Q: What does HSE06 give for C11H17N3O3 in No. 7?
A: The calculated band-gap energy is 4.2 eV.